formula  space group  method  mixing energy relative to CsPbF3 and CsSnF3 in the Pm-3m structure [meV/atom]
Cs2SnPbF6  P4/mmm  SevenNet-0 (machine-learned potential)  -1.691